Computed values

compound, case, method, remark, BE(Mo 3d5/2) relative to the Fermi edge with single-line experimental calibration [eV], ΔBE(Mo 3d5/2) vs. the substrate peak [eV], initial-state Mo 3d5/2 chemical shift referenced to the substrate signal [eV], final-state term of ΔEB(Mo 3d5/2) relative to the substrate peak [eV]
clean Mo(110) surface, "surface Mo atom (bonded to 10 Mo, and to Ni and C of the adsorbate; 0.1 Å above the adsorbate-free surface's top heavy atom) beside reacted NiCp2 (split into C10H9Ni (on Mo) and H (on Mo)), coverage 0.89 × 10¹⁴ cm⁻²", r2SCAN ΔSCF on r2SCAN+rVV10 geometries, "its lab check passed, but had no case like this; other products may be lower", 227.85, -0.05, 0.05, -0.10